Calculated properties

Task: estimate the PBEsol result for a thin film exposing the (010) face of W2MoVO8 (ca. 10 Å thick, in the ordered crystal's own setting, outermost O sites occupied by S) (remark: doubtful).
Answer: theoretical electronic band gap 0.00 eV

Q: What does LDA+SOC give for the (010) surface plane of Ni5Si [#65] (5.1 Å thin film)?
A: The work function Φ is 5.28 eV.

Task: estimate the r2SCAN+D3(BJ) result for 1T-PtSe2 [#164].
Answer: unit-cell edge length a 3.734 angstrom, length of lattice vector c 5.189 angstrom, ρ 9.356 g/cm3, mean NN distance 2.514 angstrom and average distance from Se to its 3 nearest neighbors 2.514 angstrom
Experimentally, it has a = 3.72, c = 5.06 Å (CdI2 type (C6)) and a density of 9.53 g/cm³.

Task: estimate the vdW-DF3-opt1 result for PtAgBi6 [#148] (remark: doubtful).
Answer: density of electronic states g(E) within roughly 0.4 eV on either side of the Fermi level 0.490 states/eV per atom

Q: What does r²SCAN give for Ti4AlN2O [Amm2]?
A: The cell volume per atom is 11.4 Å3/atom.

Task: estimate the GW (G0W0 from r2SCAN) result for a neutral Br vacancy in PH4Br [#129] (48-atom host supercell).
Answer: theoretical largest spacing between adjacent energy levels near the Fermi level 3.891 eV and theoretical E_gap (HOMO-LUMO) 1.061 eV

Task: estimate the LDA result for TiNiZnIn [F-43m].
Answer: density of electronic states g(E) within roughly 0.2 eV on either side of the Fermi level 0.545 states/eV per atom and average Fermi velocity 3.743 10⁵ m/s

Task: estimate the HSE06 result for In on the vanadium site in cubic HfV2O7 [#205] (1 in every 8 substituted).
Answer: unit-cell edge length a 8.919 angstrom, mean distance between the dopant and its 4 nearest neighbours 1.995 angstrom and change in average atomic volume 1.831 %

Q: What does BEEF-vdW give for Ag substituting for Pd (4-fold site) in Pd7BiAs2 [Fmmm] (1 in 21) (remark: doubtful: the cells may differ in a second way, such as a distortion that only some of them made, so their differences needn't come from the stated change)?
A: The density of electronic states g(E) within roughly 0.4 eV on either side of the Fermi level is 0.513 states/eV per atom.

Q: What does PBEsol give for Sn on the Tl site in Li3Tl [#225] (1 in every 8 substituted)?
A: The ΔE_sub is -0.68 eV.

Task: estimate the r²SCAN result for SrMgCu2P2 [C2/m].
Answer: cell volume per atom 17.7 Å3/atom

Task: estimate the WC result for a neutral As vacancy (site 5 of 5) in Ga4Al2PAs5 [#6] (24-atom cell, chemical potentials of the pure elements) (remark: doubtful: it includes the strain energy of another functional's geometry).
Answer: E_form 3.51 eV

Task: estimate the HSE12 result for ScPtSn [P63mc].
Answer: density of electronic states g(E) within roughly 0.2 eV on either side of the Fermi level 0.519 states/eV per atom

Q: What does SevenNet-l3i5 (machine-learned potential) give for N on the O site (site 2 of 4) in Sc2ZnO4 [#160] (1 in every 16 substituted)?
A: The ΔE_sub is 4.88 eV.

Task: estimate the r²SCAN result for the (100) surface plane of BiSb3Te6 [#44] (8.7 Å thin film) (remark: doubtful: the cells may differ in a second way, such as a distortion that only some of them made, so their differences needn't come from the stated change).
Answer: E_surf 0.10 J m⁻²

Task: estimate the HISS result for the (010) surface of BeZn3SeTe3 [Cm] (4.1 Å film).
Answer: electron affinity 2.46 eV

Q: What does PBEsol give for the (10-10) surface plane of AuCrTe2 [#166] (5.7 Å thin film)?
A: The density of electronic states g(E) within roughly 0.2 eV on either side of the Fermi level is 0.391 states/eV per atom, the spin polarisation near the Fermi level is 47.86 % and the maximum site-projected spin moment is 3.666 Bohr magnetons.

Task: estimate the r2SCAN+D3(BJ)-ATM+SOC result for Mg4Pd9AuP4 [#8] (short dopant–dopant distance) (remark: doubtful: it includes the strain energy of another functional's geometry).
Answer: E_int of the pair (< 0 for attraction) 0.772 eV

Task: estimate the PET-MAD-S 1.6 (machine-learned potential) result for Hg on the Cu site in stannite Cu2CdGeTe4 (1 in every 8 substituted).
Answer: ΔE_sub 0.28 eV

Task: estimate the PBEsol result for a thin film exposing the (11-20) face of YScAu2Ga2 (thickness ≈ 9 Å).
Answer: unit-cell edge length a 6.772 angstrom, b lattice parameter 7.647 angstrom, mean NN distance 2.683 angstrom and vertical distance between the top and bottom atoms 7.104 angstrom

Q: What does SevenNet-l3i5 (machine-learned potential) give for SrNi3 [R-3m]?
A: The arithmetic mean of the Voigt and Reuss shear moduli is 39.72 GPa, the E_VRH is 103.9 GPa, the single-crystal elastic constant C11 is 136.7 GPa, the single-crystal elastic constant C12 is 62.80 GPa, the single-crystal elastic constant C13 is 63.69 GPa and the single-crystal elastic constant C33 is 161.1 GPa.

Q: What does vdW-DF2 give for a neutral Ca self-interstitial in Ca2ZnSn [#123] (32-atom host supercell)?
A: The density of electronic states g(E) within roughly 0.4 eV on either side of the Fermi level is 0.498 states/eV per atom.

Q: What does HSE12s give for a neutral O vacancy (site 2 of 4) in α-NbO2 [I41/a] (48-atom cell)?
A: The theoretical largest spacing between adjacent energy levels near the Fermi level is 0.911 eV and the theoretical E_gap (HOMO-LUMO) is 0.911 eV.
When undoped NbO2 (I41/a) is measured, the band gap is 0.88 eV.

Task: estimate the v2-sregTM result for the (11-20) surface plane of AlB3P2As2 [#156] (8.4 Å thin film).
Answer: electron affinity 4.54 eV

Q: What does r²SCAN give for BaPdZn2 [#63]?
A: The cell volume per atom is 23.4 Å3/atom.

Q: What does PBEsol give for Lu4B3C4 [P2/m]?
A: The unit-cell edge length a is 3.362 angstrom, the b lattice parameter is 3.442 angstrom and the length of lattice vector c is 11.67 angstrom.

Q: What does HISS give for Pb3CdSeTe3 [#38]?
A: The theoretical electronic band gap is 0.62 eV.

Task: estimate the HISS result for the (010) surface plane of Sc6Au5Ga [#65] (7.1 Å thin film).
Answer: theoretical electronic band gap 0.00 eV

Q: What does PET-MAD-S 1.6 (machine-learned potential) give for the (001) surface plane of rock-salt AgF [#225] (4.9 Å thin film)?
A: The E_surf is 0.37 J m⁻².

Task: estimate the PBEsol result for the (110) surface plane of Li2CdGe [#225] (9.0 Å thin film).
Answer: work function Φ 3.45 eV

Q: What does HSE06 give for Mo on the Sb site in Ba3MnSb2O9 [#164] (1 in every 4 substituted) (remark: doubtful: the run may have ended in a false, metastable or unconverged electronic or spin state)?
A: The net spin magnetisation per cell is 9.123 Bohr magnetons.

Q: What does optB86b-vdW give for a neutral Ca vacancy in CaPtPdAl2 [#129] (40-atom cell, chemical potentials of the pure elements) (remark: doubtful: it includes the strain energy of another functional's geometry)?
A: The E_form is 3.25 eV.